Relaxed structures from a DFT study of Ti(NMe2)4 adsorbed on fluorinated rutile TiO2(110), with 5.2 terminal F and 5.2 bridging F per nm²

They can include metastable forms and reference structures, such as a clean host or a free molecule. Learned potentials proposed many of the starting structures, and made any amorphous part.

A slab (C8F12H36N4O72Ti37), relaxed in r2SCAN+rVV10 with the first 54 atoms held:
169
Lattice="10.9719 0 0 3.3121 10.4601 0 0 0 35" pbc="T T F"
H 0.694 0.504 5
H 3.074 2.247 5
H 5.455 3.991 5
H 7.835 5.734 5
H 10.216 7.477 5
H 12.597 9.221 5
H 6.2 1.511 5.433
O 2.484 1.582 5.391
O 4.865 3.325 5.391
H 8.581 3.255 5.433
H 10.962 4.998 5.433
O 7.245 5.068 5.391
H 2.371 6.741 5.433
O 9.626 6.812 5.391
H 4.751 8.485 5.433
O 12.007 8.555 5.391
H 7.132 10.228 5.433
O 3.415 10.299 5.391
O 6.676 0.872 6.001
O 9.057 2.615 6.001
O 11.438 4.358 6.001
O 2.846 6.102 6.001
O 5.227 7.845 6.001
O 7.608 9.588 6.001
Ti 0 0 7.27
Ti 5.486 0 7.27
O 9.032 0.152 7.27
O 4.321 1.591 7.27
Ti 2.381 1.743 7.27
Ti 7.867 1.743 7.27
O 11.413 1.895 7.27
O 6.701 3.335 7.27
Ti 4.761 3.487 7.27
Ti 10.247 3.487 7.27
O 2.821 3.639 7.27
O 9.082 5.078 7.27
Ti 1.656 5.23 7.27
Ti 7.142 5.23 7.27
O 5.202 5.382 7.27
O 11.463 6.821 7.27
Ti 4.037 6.973 7.27
Ti 9.523 6.973 7.27
O 7.583 7.125 7.27
O 2.871 8.565 7.27
Ti 6.417 8.717 7.27
Ti 11.903 8.717 7.27
O 9.963 8.869 7.27
O 5.252 10.308 7.27
O 6.676 0.872 8.538
O 9.057 2.615 8.538
O 11.438 4.358 8.538
O 2.846 6.102 8.538
O 5.227 7.845 8.538
O 7.608 9.588 8.538
O 2.4 1.733 9.308
O 4.779 3.477 9.305
O 7.162 5.222 9.311
O 9.541 6.964 9.318
O 11.922 8.708 9.317
O 3.332 10.451 9.31
O 8.624 0.722 10.545
Ti 1.146 0.818 10.535
Ti 6.688 0.866 10.472
O 11.007 2.463 10.536
Ti 3.593 2.61 10.467
Ti 9.072 2.604 10.475
O 7.138 2.751 10.549
O 2.415 4.203 10.542
Ti 11.448 4.348 10.474
Ti 6.039 4.401 10.544
O 4.794 5.95 10.541
Ti 2.861 6.091 10.473
O 7.173 7.694 10.542
Ti 5.24 7.837 10.472
Ti 10.722 7.831 10.548
O 9.553 9.44 10.546
Ti 7.62 9.577 10.473
O 5.689 9.726 10.549
O 4.753 1.009 10.551
O 9.518 4.492 10.554
Ti 8.379 6.114 10.647
O 11.9 6.233 10.554
O 3.311 7.981 10.553
Ti 13.069 9.548 10.63
O 4.776 3.473 11.847
O 0.025 0.001 11.856
O 2.398 1.743 11.861
O 7.148 5.223 11.857
O 9.533 6.967 11.86
O 11.92 8.709 11.852
O 6.694 0.869 12.516
O 9.082 2.607 12.53
O 11.439 4.341 12.523
O 2.867 6.098 12.513
O 5.251 7.844 12.531
O 7.614 9.567 12.525
Ti 2.395 1.742 13.703
Ti 7.903 1.713 13.707
Ti 4.795 3.483 13.689
Ti 10.247 3.497 13.726
Ti 1.677 5.207 13.687
Ti 4.038 6.986 13.701
Ti 6.449 8.685 13.724
Ti 8.811 10.457 13.685
O 9.026 0.17 13.809
O 4.354 1.55 13.808
O 6.729 3.3 13.841
O 2.83 3.672 13.794
O 9.107 5.037 13.848
O 11.49 6.784 13.819
O 2.915 8.533 13.809
O 9.963 8.883 13.825
Ti 0.025 0.002 13.897
O 11.428 1.918 13.863
O 5.189 5.384 13.856
Ti 9.55 6.971 13.947
O 7.568 7.138 13.851
Ti 11.913 8.697 13.932
O 5.301 10.302 13.889
Ti 7.145 5.21 13.976
F 6.694 0.849 15.037
F 2.834 6.106 15.026
F 9.071 2.595 15.065
F 11.469 4.35 15.056
F 5.232 7.841 15.067
F 7.647 9.589 15.06
F 4.72 3.348 15.728
F 9.54 6.965 15.726
F 11.94 8.693 15.711
F 14.234 10.433 15.699
F 2.53 1.959 15.774
F 7.128 5.201 15.76
H 5.213 10.446 16.561
H 0.588 1.512 17.036
H 5.644 1.101 17.116
H 3.601 6.443 17.056
H 6.571 9.499 17.147
Ti 3.607 2.809 17.231
H 4.91 5.271 17.233
H 6.914 2.299 17.318
H 12.372 5.866 17.252
C 5.737 10.126 17.449
C 3.958 5.6 17.65
N 2.963 4.529 17.65
C 6.101 1.781 17.842
H 11.852 4.281 17.796
C 1.642 5.044 17.936
C 0.664 1.639 18.109
H 5.066 9.544 18.089
N 3.016 0.804 18.18
H 11.048 2.504 18.404
N 5.13 2.726 18.359
N 2.054 1.906 18.52
H 0.262 0.757 18.613
H 6.535 1.167 18.643
H 4.129 5.961 18.674
H 7.771 10.006 18.931
H 6.496 4.198 18.999
H 12.55 5.442 18.961
C 3.74 0.256 19.334
C 5.679 3.572 19.386
H 4.913 4.23 19.797
H 4.288 1.029 19.86
C 2.081 2.333 19.923
H 1.452 3.219 19.982
H 6.38 10.179 20.012
H 3.085 2.615 20.224
H 6.094 2.966 20.206
H 1.679 1.568 20.594

A slab (C8F12H36N4O72Ti37), relaxed in r2SCAN+rVV10 with the first 54 atoms held:
169
Lattice="10.9719 0 0 3.3121 10.4601 0 0 0 35" pbc="T T F"
H 0.694 0.504 5
H 3.074 2.247 5
H 5.455 3.991 5
H 7.835 5.734 5
H 10.216 7.477 5
H 12.597 9.221 5
H 6.2 1.511 5.433
O 2.484 1.582 5.391
O 4.865 3.325 5.391
H 8.581 3.255 5.433
H 10.962 4.998 5.433
O 7.245 5.068 5.391
H 2.371 6.741 5.433
O 9.626 6.812 5.391
H 4.751 8.485 5.433
O 12.007 8.555 5.391
H 7.132 10.228 5.433
O 3.415 10.299 5.391
O 6.676 0.872 6.001
O 9.057 2.615 6.001
O 11.438 4.358 6.001
O 2.846 6.102 6.001
O 5.227 7.845 6.001
O 7.608 9.588 6.001
Ti 0 0 7.27
Ti 5.486 0 7.27
O 9.032 0.152 7.27
O 4.321 1.591 7.27
Ti 2.381 1.743 7.27
Ti 7.867 1.743 7.27
O 11.413 1.895 7.27
O 6.701 3.335 7.27
Ti 4.761 3.487 7.27
Ti 10.247 3.487 7.27
O 2.821 3.639 7.27
O 9.082 5.078 7.27
Ti 1.656 5.23 7.27
Ti 7.142 5.23 7.27
O 5.202 5.382 7.27
O 11.463 6.821 7.27
Ti 4.037 6.973 7.27
Ti 9.523 6.973 7.27
O 7.583 7.125 7.27
O 2.871 8.565 7.27
Ti 6.417 8.717 7.27
Ti 11.903 8.717 7.27
O 9.963 8.869 7.27
O 5.252 10.308 7.27
O 6.676 0.872 8.538
O 9.057 2.615 8.538
O 11.438 4.358 8.538
O 2.846 6.102 8.538
O 5.227 7.845 8.538
O 7.608 9.588 8.538
O 2.402 1.733 9.294
O 4.781 3.476 9.293
O 7.163 5.22 9.294
O 9.542 6.962 9.292
O 11.923 8.706 9.294
O 3.331 10.449 9.294
O 8.624 0.726 10.535
Ti 6.698 0.869 10.478
O 4.764 1.003 10.549
O 11.004 2.469 10.536
Ti 9.079 2.61 10.479
O 7.144 2.748 10.547
O 2.413 4.213 10.537
Ti 11.46 4.354 10.478
O 9.524 4.49 10.549
O 4.793 5.955 10.534
Ti 2.869 6.097 10.479
O 11.905 6.233 10.55
O 7.174 7.698 10.535
Ti 5.247 7.842 10.477
O 3.313 7.976 10.548
O 9.556 9.443 10.535
Ti 7.632 9.582 10.477
O 5.694 9.72 10.549
Ti 1.259 0.9 10.581
Ti 3.637 2.64 10.566
Ti 6.019 4.387 10.575
Ti 8.402 6.131 10.561
Ti 10.789 7.879 10.576
Ti 13.166 9.62 10.574
O 2.394 1.741 11.835
O 4.778 3.484 11.835
O 7.154 5.227 11.838
O 9.536 6.969 11.836
O 11.918 8.713 11.838
O 3.326 10.458 11.838
O 6.7 0.865 12.523
O 9.076 2.602 12.526
O 11.455 4.348 12.524
O 2.868 6.094 12.526
O 5.24 7.832 12.523
O 7.628 9.577 12.517
Ti 5.463 0.052 13.695
Ti 7.844 1.791 13.711
Ti 10.229 3.527 13.698
Ti 12.605 5.28 13.703
Ti 4.013 7.021 13.709
Ti 6.393 8.766 13.691
O 9.031 0.168 13.822
O 4.355 1.555 13.774
O 11.411 1.913 13.817
O 6.742 3.303 13.789
O 2.821 3.656 13.811
O 9.118 5.041 13.795
O 5.198 5.399 13.82
O 11.497 6.785 13.786
O 7.579 7.144 13.807
O 2.906 8.53 13.793
O 9.963 8.888 13.808
O 5.287 10.274 13.781
Ti 10.96 0.037 13.904
Ti 2.37 1.783 13.899
Ti 4.747 3.529 13.877
Ti 7.134 5.269 13.883
Ti 9.507 7.017 13.869
Ti 11.889 8.757 13.903
F 6.684 0.868 15.031
F 9.073 2.607 15.034
F 11.461 4.351 15.03
F 2.857 6.098 15.035
F 5.248 7.847 15.03
F 7.62 9.589 15.017
F 2.429 1.694 15.665
F 4.801 3.422 15.653
F 7.168 5.209 15.665
F 9.55 6.946 15.653
F 11.931 8.664 15.673
F 3.361 10.417 15.67
H 9.659 4.69 16.657
H 4.917 5.62 16.786
H 7.409 7.628 17.065
H 8.48 8.991 17.376
H 6.72 9.2 17.529
H 8.43 3.842 17.597
H 10.843 6.589 17.633
H 6.032 3.556 17.703
C 9.368 4.388 17.67
H 5.002 7.117 17.739
C 7.552 8.506 17.706
C 4.923 6.031 17.8
H 10.153 3.712 18.042
H 3.958 5.782 18.264
N 9.242 5.552 18.507
N 6.017 5.484 18.569
C 10.485 6.274 18.623
C 5.978 4.038 18.686
H 11.268 5.643 19.069
N 7.635 8.118 19.101
H 5.051 3.707 19.175
H 10.365 7.172 19.232
H 6.815 3.677 19.297
Ti 7.573 6.231 19.297
H 8.791 9.748 19.756
H 7.045 9.957 19.922
C 7.856 9.22 19.997
H 7.907 8.871 21.029
N 7.598 5.841 21.182
H 9.503 6.714 21.325
H 5.72 4.945 21.376
C 8.769 6.198 21.948
C 6.593 5.187 21.982
H 6.977 4.258 22.429
H 9.26 5.308 22.369
H 6.266 5.831 22.811
H 8.513 6.86 22.788

A slab (C8F12H36N4O72Ti37), relaxed in r2SCAN+rVV10 with the first 54 atoms held:
169
Lattice="10.9719 0 0 3.3121 10.4601 0 0 0 35" pbc="T T F"
H 0.694 0.504 5
H 3.074 2.247 5
H 5.455 3.991 5
H 7.835 5.734 5
H 10.216 7.477 5
H 12.597 9.221 5
H 6.2 1.511 5.433
O 2.484 1.582 5.391
O 4.865 3.325 5.391
H 8.581 3.255 5.433
H 10.962 4.998 5.433
O 7.245 5.068 5.391
H 2.371 6.741 5.433
O 9.626 6.812 5.391
H 4.751 8.485 5.433
O 12.007 8.555 5.391
H 7.132 10.228 5.433
O 3.415 10.299 5.391
O 6.676 0.872 6.001
O 9.057 2.615 6.001
O 11.438 4.358 6.001
O 2.846 6.102 6.001
O 5.227 7.845 6.001
O 7.608 9.588 6.001
Ti 0 0 7.27
Ti 5.486 0 7.27
O 9.032 0.152 7.27
O 4.321 1.591 7.27
Ti 2.381 1.743 7.27
Ti 7.867 1.743 7.27
O 11.413 1.895 7.27
O 6.701 3.335 7.27
Ti 4.761 3.487 7.27
Ti 10.247 3.487 7.27
O 2.821 3.639 7.27
O 9.082 5.078 7.27
Ti 1.656 5.23 7.27
Ti 7.142 5.23 7.27
O 5.202 5.382 7.27
O 11.463 6.821 7.27
Ti 4.037 6.973 7.27
Ti 9.523 6.973 7.27
O 7.583 7.125 7.27
O 2.871 8.565 7.27
Ti 6.417 8.717 7.27
Ti 11.903 8.717 7.27
O 9.963 8.869 7.27
O 5.252 10.308 7.27
O 6.676 0.872 8.538
O 9.057 2.615 8.538
O 11.438 4.358 8.538
O 2.846 6.102 8.538
O 5.227 7.845 8.538
O 7.608 9.588 8.538
O 2.4 1.735 9.317
O 4.78 3.478 9.31
O 7.161 5.221 9.308
O 9.54 6.964 9.305
O 11.924 8.709 9.311
O 3.33 10.451 9.318
O 8.622 0.721 10.542
Ti 6.69 0.864 10.472
O 11.002 2.467 10.546
Ti 9.068 2.606 10.473
O 7.138 2.753 10.548
O 2.413 4.208 10.545
Ti 5.907 4.305 10.537
Ti 11.451 4.352 10.472
O 4.796 5.95 10.536
Ti 2.86 6.093 10.475
Ti 8.354 6.096 10.465
O 11.899 6.238 10.549
O 7.176 7.69 10.542
Ti 5.239 7.833 10.474
Ti 10.8 7.888 10.547
O 9.556 9.437 10.541
Ti 7.622 9.579 10.473
Ti 1.199 0.857 10.551
O 4.76 1.008 10.553
Ti 3.545 2.575 10.627
O 9.514 4.496 10.55
O 3.307 7.978 10.553
Ti 13.14 9.601 10.643
O 5.689 9.72 10.554
O 9.538 6.96 11.847
O 2.397 1.735 11.852
O 4.787 3.488 11.857
O 7.159 5.23 11.861
O 11.91 8.709 11.857
O 3.322 10.454 11.86
O 6.699 0.872 12.531
O 9.062 2.596 12.525
O 11.456 4.357 12.516
O 2.87 6.094 12.53
O 5.228 7.828 12.523
O 7.628 9.586 12.513
Ti 5.488 0.012 13.701
Ti 7.896 1.713 13.723
Ti 10.264 3.478 13.685
Ti 1.688 5.206 13.708
Ti 7.159 5.229 13.704
Ti 4.036 6.983 13.726
Ti 9.551 6.968 13.689
Ti 6.435 8.698 13.686
O 4.363 1.56 13.81
O 11.411 1.911 13.823
O 2.814 3.656 13.811
O 9.115 5.039 13.809
O 11.49 6.787 13.842
O 7.592 7.159 13.792
O 2.896 8.524 13.848
O 5.279 10.27 13.818
O 9.017 0.166 13.851
Ti 2.396 1.729 13.933
O 6.75 3.329 13.889
Ti 4.786 3.493 13.897
O 5.217 5.405 13.862
O 9.95 8.873 13.855
Ti 3.34 10.457 13.946
Ti 11.904 8.7 13.975
F 11.454 4.336 15.038
F 7.595 9.592 15.025
F 6.68 0.868 15.067
F 9.097 2.615 15.059
F 2.861 6.082 15.065
F 5.259 7.837 15.054
F 2.413 1.716 15.712
F 4.713 3.463 15.7
F 9.477 6.844 15.729
F 3.331 10.453 15.725
F 7.287 5.449 15.775
F 11.888 8.688 15.759
H 6.667 3.466 16.56
H 8.038 2.52 17.119
H 10.443 4.626 17.113
H 5.356 4.99 17.06
H 8.308 9.936 17.069
Ti 8.366 6.299 17.231
H 9.634 8.781 17.241
H 11.684 5.855 17.313
H 6.117 9.327 17.267
C 7.206 3.142 17.438
N 7.698 8.008 17.652
C 8.676 9.095 17.659
C 10.884 5.316 17.838
H 5.619 7.729 17.79
C 6.369 8.501 17.941
H 6.547 2.553 18.084
C 5.446 5.097 18.134
N 7.804 4.277 18.166
N 9.891 6.237 18.358
N 6.839 5.369 18.531
H 4.855 5.952 18.454
H 5.057 4.202 18.627
H 11.335 4.711 18.638
H 8.842 9.452 18.685
H 9.267 3.022 18.882
H 11.228 7.73 19.01
H 6.297 8.886 18.971
C 8.55 3.723 19.304
C 10.42 7.088 19.391
H 9.1 4.495 19.829
H 9.641 7.73 19.802
C 6.88 5.781 19.939
H 7.892 3.175 19.987
H 6.252 6.666 20.013
H 7.887 6.059 20.233
H 10.843 6.486 20.211
H 6.484 5.008 20.605

A slab (C8F12H36N4O72Ti37), relaxed in r2SCAN+rVV10 with the first 54 atoms held:
169
Lattice="10.9719 0 0 3.3121 10.4601 0 0 0 35" pbc="T T F"
H 0.694 0.504 5
H 3.074 2.247 5
H 5.455 3.991 5
H 7.835 5.734 5
H 10.216 7.477 5
H 12.597 9.221 5
H 6.2 1.511 5.433
O 2.484 1.582 5.391
O 4.865 3.325 5.391
H 8.581 3.255 5.433
H 10.962 4.998 5.433
O 7.245 5.068 5.391
H 2.371 6.741 5.433
O 9.626 6.812 5.391
H 4.751 8.485 5.433
O 12.007 8.555 5.391
H 7.132 10.228 5.433
O 3.415 10.299 5.391
O 6.676 0.872 6.001
O 9.057 2.615 6.001
O 11.438 4.358 6.001
O 2.846 6.102 6.001
O 5.227 7.845 6.001
O 7.608 9.588 6.001
Ti 0 0 7.27
Ti 5.486 0 7.27
O 9.032 0.152 7.27
O 4.321 1.591 7.27
Ti 2.381 1.743 7.27
Ti 7.867 1.743 7.27
O 11.413 1.895 7.27
O 6.701 3.335 7.27
Ti 4.761 3.487 7.27
Ti 10.247 3.487 7.27
O 2.821 3.639 7.27
O 9.082 5.078 7.27
Ti 1.656 5.23 7.27
Ti 7.142 5.23 7.27
O 5.202 5.382 7.27
O 11.463 6.821 7.27
Ti 4.037 6.973 7.27
Ti 9.523 6.973 7.27
O 7.583 7.125 7.27
O 2.871 8.565 7.27
Ti 6.417 8.717 7.27
Ti 11.903 8.717 7.27
O 9.963 8.869 7.27
O 5.252 10.308 7.27
O 6.676 0.872 8.538
O 9.057 2.615 8.538
O 11.438 4.358 8.538
O 2.846 6.102 8.538
O 5.227 7.845 8.538
O 7.608 9.588 8.538
O 2.402 1.729 9.31
O 4.778 3.473 9.302
O 7.161 5.215 9.3
O 9.544 6.963 9.298
O 11.927 8.706 9.3
O 3.339 10.454 9.306
O 8.625 0.724 10.534
Ti 1.225 0.874 10.549
Ti 6.697 0.862 10.471
O 11.007 2.466 10.533
Ti 9.076 2.608 10.473
O 2.412 4.207 10.533
Ti 11.458 4.348 10.472
O 4.793 5.952 10.534
Ti 2.864 6.094 10.473
O 7.173 7.696 10.53
Ti 5.248 7.834 10.471
O 9.556 9.442 10.531
Ti 7.625 9.584 10.471
O 4.759 1.004 10.552
Ti 3.637 2.64 10.558
O 7.144 2.747 10.553
Ti 6.021 4.384 10.582
O 9.524 4.49 10.553
Ti 8.39 6.122 10.579
O 11.903 6.232 10.554
Ti 10.762 7.859 10.567
O 3.311 7.975 10.553
Ti 13.132 9.591 10.595
O 5.693 9.721 10.553
O 4.772 3.476 11.845
O 7.153 5.232 11.839
O 9.534 6.973 11.838
O 11.915 8.719 11.837
O 3.33 10.456 11.846
O 2.382 1.749 11.878
O 6.699 0.857 12.515
O 9.095 2.594 12.52
O 11.466 4.332 12.526
O 2.867 6.069 12.52
O 5.246 7.828 12.515
O 7.631 9.569 12.508
Ti 5.485 0.016 13.686
Ti 7.847 1.784 13.697
Ti 10.235 3.514 13.699
Ti 12.617 5.26 13.699
Ti 4.016 7.014 13.697
Ti 6.416 8.73 13.686
O 9.04 0.168 13.829
O 4.345 1.54 13.794
Ti 2.393 1.74 13.825
O 6.755 3.304 13.758
O 9.121 5.045 13.794
O 5.197 5.388 13.828
O 11.495 6.783 13.793
O 7.578 7.137 13.811
O 2.898 8.514 13.763
O 9.966 8.885 13.811
O 5.304 10.277 13.798
Ti 10.969 0.028 13.883
O 11.416 1.903 13.87
Ti 4.749 3.51 13.875
O 2.825 3.646 13.867
Ti 7.13 5.252 13.907
Ti 9.525 6.986 13.898
Ti 11.898 8.747 13.907
F 6.69 0.872 15.024
F 9.054 2.624 15.03
F 11.444 4.364 15.039
F 2.851 6.115 15.03
F 5.235 7.838 15.023
F 7.634 9.565 15.002
F 4.911 3.372 15.645
F 7.174 5.193 15.679
F 9.534 6.971 15.673
F 11.94 8.682 15.679
F 3.383 10.299 15.653
F 2.427 1.692 15.755
H 11.275 2.83 16.838
H 2.022 4.068 16.842
H 9.993 1.619 16.981
H 3.573 4.909 16.98
H 7.067 8.262 16.999
H 8.999 9.63 17.015
C 10.796 2.131 17.521
C 2.839 4.302 17.522
H 5.506 8.893 17.528
H 5.602 0.848 17.555
C 6.577 8.899 17.744
N 7.106 10.246 17.694
C 8.551 10.298 17.76
Ti 2.702 1.317 17.888
N 0.769 1.184 18.046
N 3.447 3.106 18.037
H 5.405 3.853 18.057
H 13.728 10.021 18.083
H 10.326 2.711 18.332
H 2.439 4.925 18.339
C 0.129 0.103 18.748
C 4.681 3.373 18.729
H 6.74 8.427 18.726
H 8.932 9.982 18.744
H 5.116 2.455 19.126
H 4.177 9.864 19.149
H 10.51 0.485 19.596
H 4.511 4.054 19.578
N 2.768 1.237 19.901
H 1.569 2.948 20.029
H 7.262 9.995 20.177
C 2.076 2.233 20.674
C 3.425 0.29 20.755
H 1.329 1.769 21.338
H 2.774 2.783 21.326
H 4.149 0.79 21.421
H 6.016 10.248 21.42

A slab (C8F12H36N4O72Ti37), relaxed in r2SCAN+rVV10 with the first 54 atoms held:
169
Lattice="10.9719 0 0 3.3121 10.4601 0 0 0 35" pbc="T T F"
H 0.694 0.504 5
H 3.074 2.247 5
H 5.455 3.991 5
H 7.835 5.734 5
H 10.216 7.477 5
H 12.597 9.221 5
H 6.2 1.511 5.433
O 2.484 1.582 5.391
O 4.865 3.325 5.391
H 8.581 3.255 5.433
H 10.962 4.998 5.433
O 7.245 5.068 5.391
H 2.371 6.741 5.433
O 9.626 6.812 5.391
H 4.751 8.485 5.433
O 12.007 8.555 5.391
H 7.132 10.228 5.433
O 3.415 10.299 5.391
O 6.676 0.872 6.001
O 9.057 2.615 6.001
O 11.438 4.358 6.001
O 2.846 6.102 6.001
O 5.227 7.845 6.001
O 7.608 9.588 6.001
Ti 0 0 7.27
Ti 5.486 0 7.27
O 9.032 0.152 7.27
O 4.321 1.591 7.27
Ti 2.381 1.743 7.27
Ti 7.867 1.743 7.27
O 11.413 1.895 7.27
O 6.701 3.335 7.27
Ti 4.761 3.487 7.27
Ti 10.247 3.487 7.27
O 2.821 3.639 7.27
O 9.082 5.078 7.27
Ti 1.656 5.23 7.27
Ti 7.142 5.23 7.27
O 5.202 5.382 7.27
O 11.463 6.821 7.27
Ti 4.037 6.973 7.27
Ti 9.523 6.973 7.27
O 7.583 7.125 7.27
O 2.871 8.565 7.27
Ti 6.417 8.717 7.27
Ti 11.903 8.717 7.27
O 9.963 8.869 7.27
O 5.252 10.308 7.27
O 6.676 0.872 8.538
O 9.057 2.615 8.538
O 11.438 4.358 8.538
O 2.846 6.102 8.538
O 5.227 7.845 8.538
O 7.608 9.588 8.538
O 2.399 1.733 9.293
O 4.782 3.478 9.294
O 7.161 5.221 9.292
O 9.541 6.963 9.293
O 11.923 8.708 9.294
O 3.332 10.451 9.293
O 8.623 0.727 10.536
Ti 6.696 0.867 10.478
O 4.762 1.004 10.546
O 11.004 2.47 10.536
Ti 9.077 2.612 10.48
O 7.143 2.747 10.548
O 2.413 4.214 10.535
Ti 11.459 4.354 10.481
O 9.524 4.492 10.547
O 4.793 5.957 10.536
Ti 2.865 6.099 10.48
O 11.904 6.235 10.547
O 7.173 7.7 10.537
Ti 5.247 7.839 10.48
O 3.312 7.978 10.548
O 9.553 9.443 10.534
Ti 7.627 9.585 10.477
O 5.694 9.721 10.548
Ti 1.254 0.898 10.565
Ti 3.634 2.641 10.582
Ti 6.011 4.381 10.563
Ti 8.4 6.13 10.567
Ti 10.778 7.874 10.578
Ti 13.156 9.614 10.572
O 2.397 1.741 11.835
O 4.773 3.485 11.836
O 7.157 5.225 11.833
O 9.535 6.975 11.836
O 11.915 8.714 11.837
O 3.327 10.456 11.833
O 6.689 0.859 12.521
O 9.077 2.61 12.52
O 11.46 4.353 12.524
O 2.861 6.094 12.526
O 5.24 7.836 12.523
O 7.626 9.583 12.522
Ti 5.468 0.042 13.699
Ti 7.841 1.799 13.698
Ti 10.224 3.537 13.703
Ti 12.606 5.276 13.71
Ti 4.009 7.024 13.703
Ti 6.39 8.769 13.7
O 9.027 0.17 13.803
O 4.356 1.559 13.806
O 11.409 1.917 13.802
O 6.729 3.297 13.771
O 2.82 3.659 13.813
O 9.123 5.05 13.774
O 5.2 5.404 13.814
O 11.496 6.791 13.794
O 7.577 7.144 13.809
O 2.902 8.532 13.788
O 9.957 8.89 13.826
O 5.287 10.277 13.785
Ti 10.949 0.047 13.877
Ti 2.365 1.783 13.888
Ti 4.747 3.524 13.9
Ti 7.122 5.275 13.858
Ti 9.509 7.006 13.892
Ti 11.89 8.756 13.901
F 6.705 0.876 15.027
F 9.067 2.615 15.024
F 11.45 4.354 15.031
F 2.864 6.1 15.034
F 5.237 7.849 15.033
F 7.608 9.575 15.032
F 7.204 5.154 15.636
F 2.397 1.715 15.664
F 4.801 3.47 15.673
F 9.546 6.932 15.668
F 11.937 8.691 15.673
F 3.341 10.432 15.651
H 4.695 1.03 16.592
H 9.567 9.357 16.635
H 5.742 6.214 17.07
H 5.478 9.803 17.329
H 8.172 5.94 17.599
C 4.787 0.985 17.682
C 9.538 9.502 17.72
H 1.387 0.8 17.927
H 4.828 7.475 17.929
H 5.645 1.615 17.953
C 5.592 6.706 18.038
H 10.391 10.141 17.985
H 3.881 1.417 18.105
H 3.872 9.693 18.058
N 8.289 10.091 18.145
C 4.845 10.194 18.137
H 9.686 8.517 18.169
N 6.829 7.263 18.531
C 7.886 6.28 18.601
H 5.214 5.933 18.726
H 8.768 6.69 19.096
H 7.556 5.395 19.166
Ti 7.095 9.07 19.242
N 5.463 9.976 19.434
H 1.225 1.113 20.436
C 1.383 0.031 20.538
H 9.845 9.669 20.6
H 3.704 10.02 20.592
N 7.956 8.845 20.931
C 9.295 9.136 21.375
H 6.17 7.912 21.526
H 5.215 10.312 21.481
H 9.845 8.216 21.624
C 7.171 8.129 21.913
H 7.637 7.168 22.177
H 9.287 9.761 22.279
H 7.054 8.709 22.839
